Calculated properties

tetragonal Hf2ZrGeO8 (I-42m, tetragonal) was studied in HSEsol, where its magnetic moment per atom equals 0.0 Bohr magnetons per atom.

triclinic ordered K0.5Na0.5SbSeS (P1, triclinic) was studied in r²SCAN+rVV10, where its G-modulus equals 7 GPa and its elastic modulus equals 19 GPa.

wurtsalt ZnZrN2 was studied in r²SCAN, where its calculated bandgap energy equals 2.5 eV.

Within r²SCAN, cubic holmium dodecaboride (Fm-3m, cubic) (remark: 4f moments left out) is found to have a magnetic moment per atom of 0.0 Bohr magnetons per atom.

Within r²SCAN, monoclinic Li5Mg5Ga2 (C2/m, monoclinic) is found to have an enthalpy of formation of -0.1 eV per atom.

Within r²SCAN+rVV10, rhombohedral ZnCoS2 (R3m, rhombohedral) is found to have an atomic volume of 19 Å^3/atom.

Within r²SCAN, the (10-12) surface of ScTaN2 (P63/mmc) is found to have a work function of 4.0 eV.

Within r²SCAN, the (101) surface of Fe3Pt (Immm) is found to have a work function of 4.0 eV.

Within r²SCAN, Ti3S4 (P63/m) is found to have a ρ of 3.40 g/cm3, an energy relative to the most stable decomposition products of -19 meV atom⁻¹, a cohesive energy of 5.36 eV per atom and a Fermi-level density of states of 0.27 per eV per atom. Measurements on Ti3S4 (R-3m) find a density of 3.82 g/cm³ (X-ray density, X-ray powder diffraction).

monoclinic PtGaIrSiS2 (P21, monoclinic) (wavelength: 248) was studied in HSE06, where its refractive index n at 248 nm from the HSE06 band structure equals 3.13 and its birefringence Δn (λ = 248 nm, HSE06 bands) equals 0.856.

Pb3WN4 (I-43m) was studied in r²SCAN, where its ρ equals 10.23 g/cm3, its energy relative to the most stable decomposition products equals 433 meV atom⁻¹ and its cohesive energy equals 4.19 eV per atom.

Within r²SCAN+U, monoclinic Cu3PdO3 (C2/c, monoclinic) is found to have an enthalpy of formation of -0.7 eV per atom.